First-principles data

formula, space group, theory, mean atomic volume [Å3/atom]
orthorhombic NaCl·H₂O, "Pmma, orthorhombic", r²SCAN+rVV10, 13.7